DFT results

Formula, Space group, Case, Functional, Remark, Ionization energy [eV]
α-PbF2, "Pnma, orthorhombic", "(010) face, 5.8 Å film", r2SCAN, -, 6.39
BiSbS3, "R3m, rhombohedral", "2D sheet, 3 layers", LDA, doubtful, 5.80
YAlO3, -, "slab cut parallel to the (11-20) plane, about 11 Å thick, with S for the outermost O", HSE06@PBE, -, 8.23
YTaO4, P21, "(001) surface, 10.8 Å film", PBE, -, 3.55
Ge2SiC, "P3m1, trigonal", "(11-20) face, 3.6 Å film", PBE, -, 4.41
BAs, "P6_3/mmc, hexagonal", "2D sheet, 1 layer", HSE06, -, 5.20
Sb2SeTe2, -, 2D sheet, PBEsol, doubtful, 5.06
HfZrO4, -, "slab cut parallel to the (010) plane, about 10 Å thick (on the ordered crystal's own axes), with S for the outermost O", LDA, -, 7.17